Simulation summary

formula, symmetry, case, functional, remark, result
Bi2Sb2STe5, No. 10, "ultrathin sheet, thickness 1 layer", rVV10, doubtful, harmonic average of the effective mass of holes over crystal directions 0.568 m₀
Ba2HfFeO6, Fm-3m, -, r²SCAN, -, length of lattice vector a 8.108 Å
Ga2AgSe4, No. 111, "Cu(Ag), site fraction 1/4", PBEsol, -, substitution energy E_sub -0.23 eV
CuBaSi(100) slab, No. 129, 6.2 Å thick, rev-vdW-DF2, -, vacuum work function 2.49 eV
Ag2PdY3, No. 123, -, LDA, -, D(E) averaged from about 0.4 eV below to about 0.4 eV above EF 0.765 states/eV per atom
Ge2Si5C, No. 156, "neutral Ge(Si) (site 2 of 5), 32-atom supercell", BEEF-vdW, -, D(E) averaged from about 0.4 eV below to about 0.4 eV above EF 0.074 states/eV per atom
Mn2VAs, No. 225, "Ge(As), site fraction 1/8", WC, -, D(E) averaged from about 0.4 eV below to about 0.4 eV above EF 0.582 states/eV per atom
BaO3(010) slab, No. 41, 14.3 Å thick, r²SCAN, -, calculated electronic band gap 2.99 eV
AlNiCoNb(110) slab, No. 216, 10.4 Å thick, PET-OMat-S (machine-learned potential), -, specific surface energy 1.85 J m⁻²
YSi3, I4/mmm, -, HSE06, -, D(E) averaged from about 0.4 eV below to about 0.4 eV above EF 0.299 states/eV per atom
Al4N2PAs(11-20) slab, No. 156, 3.5 Å thick, r²SCAN, -, electron affinity (EA) 2.93 eV
In5Nb2(100) slab, No. 127, 5.0 Å thick, HSE12s+SOC, -, vacuum work function 4.45 eV